AlAs, thin (110)-oriented layer, t ≈ 8 Å, outermost As atoms replaced with Sb / PBEsol / average nearest-neighbour interatomic distance 2.481 Å / thickness between the outermost atoms 7.110 Å / first-neighbor distance from a substitutional site to the film's host atoms 2.597 Å
RuCoNiPt2Al5 (Amm2) / PBE / formation energy per atom -0.79 eV per atom